Compound, Space group, Functional, Remark, Mixing energy relative to K4ZnP2 and K4ZnAs2 in the R-3m structure [meV atom⁻¹]
K4ZnAsP, R3m, HSEsol, doubtful: it includes the strain energy of another functional's geometry, 0.856